Calculated properties

* cubic CoSi(100)/tetragonal SrHCl(001): r²SCAN+rVV10 shortest interatomic distance across the interface 2.53 Å, interface dipole 0.67 eV
* hexagonal C(0001)/antiperovskite Ti3AlC(100): r²SCAN+rVV10 ideal work of separation (W_sep) 0.85 J m-2, shortest interatomic distance across the interface 2.38 Å, contact potential V_c -0.14 eV
* WSi2–CdZnTe2(001) interface: r²SCAN with HSE06 band edges (remark: this method failed a lab check: a barrier's change between two contacts on one III–V crystal; this method failed a lab check: a barrier's change between two nitrides or other such compounds on Si or Ge) Schottky barrier height for electrons 0.61 eV, Schottky barrier height for holes 0.87 eV
* P-4m2 InGaAs2(100) [zincblende (110)] on P-4m2 AlInP2(100) [zincblende (110)], fit 2: r²SCAN+rVV10 ideal work of adhesion 1.89 J m-2, shortest interatomic distance across the interface 2.37 Å, interface dipole 0.01 eV
* body-centered tetragonal In(101)/cubic SrPd2(111): r²SCAN+rVV10 ideal work of separation (W_sep) 1.73 J m-2, shortest interatomic distance across the interface 2.78 Å, contact potential V_c 1.06 eV
* fcc Pt(111)/hexagonal BN(0001): r²SCAN+rVV10 (remark: this method failed a lab check: work of separation) ideal work of separation (W_sep) 0.59 J m-2
* crystalline NiRu on amorphous ZrO2: DFT (r2SCAN) (remark: a learned potential made the glass; this method failed its lab check) WF_eff 4.378 eV
* α-Pt2Si(112)/perovskite GdScO3(100): r²SCAN+rVV10 with HSE06 band edges (remark: this method failed a lab check: a barrier's change between two metals on one substrate; 4f levels left out) Schottky barrier height for electrons 2.48 eV, Schottky barrier height for holes 3.81 eV